Compound & Space group & Case & Method & Remark & Result & observed \\
\hline
NiSeS(001) slab & P2₁/c & 11.4 Å thick layer & DFT (PBE) & - & surface energy 0.25 J/m2 & - \\
WMoTe₄ & Pmn2₁ & - & rev-vdW-DF2 & - & volume 25.9 Å³/atom & - \\
PtNiGe₂ & Pmc2₁ & - & MACE-MPA-0 (machine-learned potential) & - & energy of formation -0.38 eV/atom & - \\
dhcp gold(0001) slab & - & 4.8 Å thick layer & DFT (PBEsol) & - & surface energy 0.94 J/m2 & Au (fcc, Fm-3m): mean surface energy 1.4 J/m² \\
BeZnSe₂(112̄0) slab & P3m1 & 3.9 Å thick layer & RPBE & doubtful: it includes the strain energy of another functional's geometry & surface energy 0.22 J/m2 & - \\
HfTaPtSe₆ & - & As incorporated on the Se sublattice (next to 1 Hf and 2 Ta) in a sheet, 1 in every 18 substituted & DFT-LDA & doubtful & density of states within about 0.4 eV of the Fermi level 0.312 states/eV per atom & - \\
Ni₃P₂Cl₂(010) slab & C2/m & 6.3 Å thick layer & optB88-vdW & doubtful: it includes the strain energy of another functional's geometry & surface energy 0.74 J/m2 & - \\
yttrium orthoscandate (YScO₃) & P2₁/m & (010) slab, 5.6 Å thick layer & PET-OMat-S (machine-learned potential) & - & surface energy 1.09 J/m2 & - \\